DFT results

## AlB2-type hafnium diboride, Nb_Hf, 1 in every 8 substituted
r²SCAN results
density of states within about 0.4 eV of the Fermi level: 0.137 states/eV per atom

## cubic Ag1 Pd4 Sr1 (F-43m)
rSCAN results
density of states within about 0.4 eV of the Fermi level: 0.595 states/eV per atom

## cubic Ba3 Mg1 O1 (Pm-3m)
HSEsol results
density of states within about 0.4 eV of the Fermi level: 0.758 states/eV per atom

## ScNi2Al3 (P63/mmc), Au substituting for Ni, 1 in 16
AM05 results
density of states within about 0.4 eV of the Fermi level: 0.441 states/eV per atom

## hexagonal Cr3 Hf2 Si1 (P6₃/mmc)
PBEsol results
density of states within about 0.4 eV of the Fermi level: 0.885 states/eV per atom

## Y2GaSi2 (P4/mbm)
mBEEF results
density of states within about 0.4 eV of the Fermi level: 0.349 states/eV per atom

## orthorhombic Mo3 Te8 Ti1 (Pmm2), V_Mo× (site 3 of 3), supercell size: 24 atoms
r²SCAN+rVV10 results
density of states within about 0.4 eV of the Fermi level: 0.405 states/eV per atom

## rhombohedral Mg1 Pt3 Si1 Zn1 (R3m)
LDA results
density of states within about 0.4 eV of the Fermi level: 0.253 states/eV per atom

## orthorhombic Pt1 Si2 (Pnnm), Bi_Si, 1 in every 16 substituted
r²SCAN results
density of states within about 0.4 eV of the Fermi level: 0.305 states/eV per atom

## rhombohedral Hf2 Pt1 V3 (R-3m)
PBEsol results
density of states within about 0.4 eV of the Fermi level: 0.870 states/eV per atom

## Ba3Sc2TaO9 (P-3m1), neutral Sc vacancy, 30-atom cell
HSE03 results
density of states within about 0.4 eV of the Fermi level: 0.668 states/eV per atom

## triclinic Ga1 In5 P2 Sb4 (P1), Cd_In (site 3 of 5), 1 in every 10 substituted
HSE03 results
density of states within about 0.4 eV of the Fermi level: 0.162 states/eV per atom